Task: estimate the DFT-PBE result for neutral antisite In on the As sublattice (site 1 of 2) in In3PAsSb (space group Pm, monoclinic) (24-atom host supercell, chemical potentials taken from the elemental phases) (remark: doubtful).
Answer: ΔEf 1.46 eV

Q: What does SCAN give for a neutral Sn-on-Au antisite (next to 9 Au and 3 Sn) in Au5Sn (space group R32) (24-atom cell, Au-rich) (remark: doubtful: it includes the strain energy of another functional's geometry)?
A: The ΔEf is 0.49 eV.

Task: estimate the SCAN result for a neutral Zr vacancy (site 1 of 2) in ordered Zr0.5Ti0.5N (space group Cmmm, orthorhombic) (32-atom host supercell, chemical potentials taken from the elemental phases) (remark: doubtful: it includes the strain energy of another functional's geometry).
Answer: ΔEf 2.77 eV

Task: estimate the DFT-PBE result for a neutral Ga vacancy (next to 2 As and 2 Sb) in ordered In0.25Ga0.75Sb0.75As0.25 (space group Amm2, orthorhombic) (32-atom host supercell, chemical potentials taken from the elemental phases).
Answer: ΔEf 1.90 eV

Task: estimate the DFT (LDA) result for a neutral Si vacancy in CoNiSi4 (space group P4/mmm, tetragonal) (24-atom host supercell, chemical potentials taken from the elemental phases) (remark: doubtful: it includes the strain energy of another functional's geometry).
Answer: ΔEf 2.53 eV

Q: What does PET-OMat-S (machine-learned potential) give for neutral antisite Co on the Mn sublattice in MnCoB2 (space group I-4m2, tetragonal) (32-atom host supercell, chemical potentials taken from the elemental phases)?
A: The ΔEf is 0.52 eV.

Q: What does PET-OMat-S (machine-learned potential) give for a neutral N vacancy in a sheet of boron nitride (BN) (32-atom simulation cell, N-rich chemical potentials)?
A: The ΔEf is 6.93 eV.

Task: estimate the DFT (LDA) result for a neutral S-on-Sn antisite in 2H-SnS2 (space group P-3m1) (under +1% of biaxial strain in the (0001) plane, 27-atom cell, Sn-rich).
Answer: ΔEf 3.17 eV

Q: What does PET-OMat-S (machine-learned potential) give for neutral antisite P on the Ga sublattice (site 5 of 5) in Ga5AlP6 (space group P1, triclinic) (24-atom host supercell, chemical potentials taken from the elemental phases)?
A: The ΔEf is 2.42 eV.

Q: What does DFT-PBE give for a neutral Sb vacancy in Au5Sb (space group R32, rhombohedral) (24-atom simulation cell, Sb-rich chemical potentials) (remark: doubtful: it includes the strain energy of another functional's geometry)?
A: The ΔEf is 0.37 eV.

Task: estimate the DFT (r2SCAN) result for neutral antisite Na on the Li sublattice in ordered Na0.5Li0.5TaO2 (space group P-3m1, trigonal) (-0.8% biaxial (0001) strain, 32-atom supercell, elemental reference states) (remark: doubtful: it includes the strain energy of another functional's geometry).
Answer: ΔEf 0.73 eV

Task: estimate the MACE-MPA-0 (machine-learned potential) result for a neutral Ge interstitial in Si2GeN4 (space group P21/m) (28-atom cell, from the pure elements).
Answer: ΔEf 3.94 eV

Task: estimate the SevenNet-0 (machine-learned potential) result for a neutral Al vacancy (site 1 of 2) in ordered Al0.75In0.25 (space group I4/mmm, tetragonal) (36-atom simulation cell, In-rich chemical potentials).
Answer: ΔEf -0.06 eV

Q: What does DFT (r2SCAN) give for a neutral Si vacancy in TiSiC2 (space group P3m1, trigonal) (36-atom host supercell, chemical potentials taken from the elemental phases) (remark: doubtful: it includes the strain energy of another functional's geometry)?
A: The ΔEf is 5.69 eV.

Task: estimate the MACE-MPA-0 (machine-learned potential) result for a neutral Ta vacancy in TaMoN2 (space group P-3m1, trigonal) (36-atom host supercell, chemical potentials taken from the elemental phases).
Answer: ΔEf 0.88 eV

Q: What does DFT-PBE give for a neutral Si vacancy (site 3 of 3) in ordered Ge0.75Si0.25 (space group Cm, monoclinic) (36-atom simulation cell, Si-rich chemical potentials)?
A: The ΔEf is 2.58 eV.

Task: estimate the optB88-vdW result for a neutral Se vacancy in ordered Ta0.5Nb0.5S1.5Se0.5 (space group P3m1, trigonal) (24-atom host supercell, chemical potentials taken from the elemental phases) (remark: doubtful: it includes the strain energy of another functional's geometry).
Answer: ΔEf 1.98 eV

Task: estimate the DFT (LDA) result for a neutral Ga vacancy (site 1 of 4) in ordered Ga0.8Al0.2As (space group Cm, monoclinic) (30-atom host supercell, chemical potentials taken from the elemental phases) (remark: doubtful: it includes the strain energy of another functional's geometry).
Answer: ΔEf 3.91 eV

Task: estimate the MACE-MPA-0 (machine-learned potential) result for a neutral Ba vacancy in Ba2SrHf3O9 (space group P2/m, monoclinic) (30-atom host supercell, chemical potentials taken from the elemental phases).
Answer: ΔEf 7.64 eV

Task: estimate the DFT-PBE result for a neutral Sb vacancy in ordered GaP0.5Sb0.5 (space group P-4m2, tetragonal) (32-atom host supercell, chemical potentials taken from the elemental phases).
Answer: ΔEf 1.74 eV

Q: What does DFT-PBEsol give for a neutral Sc vacancy (site 1 of 2) in Sc2Zn2InGaO8 (space group Cm) (28-atom cell, from the pure elements)?
A: The ΔEf is 12.04 eV.

Q: What does SevenNet-0 (machine-learned potential) give for a neutral Sb vacancy (site 3 of 3) in InSb3Te6 (space group Cm, monoclinic) (30-atom host supercell, chemical potentials taken from the elemental phases) (remark: doubtful: it includes the strain energy of another functional's geometry)?
A: The ΔEf is 0.90 eV.

Q: What does MS2 give for a neutral Li interstitial in CaCH2O3Cl (space group C2/m) (32-atom cell, from the pure elements) (remark: doubtful: it includes the strain energy of another functional's geometry)?
A: The ΔEf is -0.40 eV.

Task: estimate the PBE+D3 result for neutral antisite Sb on the Te sublattice (6-fold site) in tellurantimony (antimony(III) telluride) (35-atom supercell at +2% equibiaxial strain parallel to (0001), Te-rich growth conditions).
Answer: ΔEf 1.04 eV